crystal & symmetry & functional & result \\
\hline
monoclinic Y2MnFeGe2C & Cm, No. 8 & DFT (r2SCAN) & resistivity times mean free path along worst axis 45.9 ×10⁻¹⁶ Ω m²; spin polarisation of current 37 % \\
hexagonal As$_2$Pd$_6$Si & P$\bar{6}$2m & DFT (r2SCAN) & electrons per atom (filled shells, As 4p) 3.5; band centre from the Fermi level (filled shells, As 4p) -4.74 eV \\